Computed values

With WC, we obtain for the Cr_Zr defect in tetragonal Zr₂Si (I4/mcm) (25% Cr doping) a density of states within about 0.4 eV of the Fermi energy of 0.758 states/eV per atom, a spin polarization ratio near the Fermi energy of 21.84 %, a cell spin magnetic moment of 1.412 μ_B and a max. atomic spin moment ms of 1.907 μ_B.
Calculations on the Ge_Si defect (next to 8 Mo and 2 Si) in tetragonal Mo₅Si₃ (I4/mcm) (substitution level 1/18) with HSE06 yield a density of states within about 0.4 eV of the Fermi energy of 0.478 states/eV per atom.
Calculations on tetragonal HfPdIn₂ (P4/mmm) with WC yield a density of states within about 0.4 eV of the Fermi energy of 0.430 states/eV per atom.
Calculations on hexagonal Ni₅Al (P-62m) with PBEsol yield a density of states within about 0.4 eV of the Fermi energy of 1.419 states/eV per atom, a spin polarization ratio near the Fermi energy of -20.04 % and a max. atomic spin moment ms of 0.234 μ_B.